Calculated properties

TlLa(SO4)2 (R-3m, rhombohedral) was studied in DFT-r2SCAN, where its E_f equals -2.08 eV per atom.

Cs2BaNpF8 (I-4m2) was studied in r2SCAN+U, where its E_f equals -3.72 eV per atom.

Within DFT-r2SCAN, YZnAsO (R-3m, rhombohedral) is found to have an E_f of -2.03 eV per atom.

Within DFT-r2SCAN, Zr3Ru4P4 (Immm) is found to have an E_f of -1.08 eV per atom.

Within DFT-r2SCAN, Ca2NbIr4Ge3 (P-4m2, tetragonal) is found to have an E_f of -0.70 eV per atom.

K4SnCl6 (R-3c, rhombohedral) was studied in r2SCAN+rVV10, where its E_f equals -1.99 eV per atom.

V2Rh (C2/m, monoclinic) was studied in DFT-r2SCAN, where its E_f equals -0.30 eV per atom.

Within r2SCAN+rVV10, Tl4GeS4 (Cc) is found to have an E_f of -0.50 eV per atom.

Within DFT-r2SCAN, Sc2In3 (Fdd2, orthorhombic) is found to have an E_f of -0.45 eV per atom.

Within r2SCAN+U+rVV10, KCdMnCl6 (C2/c, monoclinic) is found to have an E_f of -1.50 eV per atom.

Within DFT-r2SCAN, Sr2Pd12P7 (P-3, trigonal) is found to have an E_f of -0.68 eV per atom.

Within DFT-r2SCAN, PuPtHg (Cmcm, orthorhombic) is found to have an E_f of -0.79 eV per atom.

Within r2SCAN+rVV10, HgP2 (P63/mmc, hexagonal) is found to have an E_f of 0.04 eV per atom.

Within DFT-r2SCAN, Hf2Au6Ga (C2/m) is found to have an E_f of -0.43 eV per atom.

K3Ca2PaS6 (C2/m, monoclinic) was studied in r2SCAN+rVV10, where its E_f equals -2.02 eV per atom.

Within r2SCAN+rVV10, Li2BeI4 (I-42m, tetragonal) is found to have an E_f of -1.03 eV per atom.

Mg4Sb2N (I4/mmm) was studied in DFT-r2SCAN, where its E_f equals -0.58 eV per atom.

CaGeAs (P4/nmm, tetragonal) was studied in DFT-r2SCAN, where its E_f equals -0.75 eV per atom.

Within DFT-r2SCAN, Sr2PdIn2 (C2/m) is found to have an E_f of -0.63 eV per atom.

Within DFT-r2SCAN, La2IrZn7 (P-4m2, tetragonal) is found to have an E_f of -0.38 eV per atom.

Within r2SCAN+rVV10, RbNaAgP (P21/m, monoclinic) is found to have an E_f of -0.38 eV per atom.

ullmannite-type IrSbSe was studied in DFT-r2SCAN, where its E_f equals -0.55 eV per atom.

KPuO2 (R-3m, rhombohedral) was studied in r2SCAN+U, where its E_f equals -2.79 eV per atom.

Ba2Mg4Ge3Bi (P-4m2) was studied in DFT-r2SCAN, where its E_f equals -0.55 eV per atom.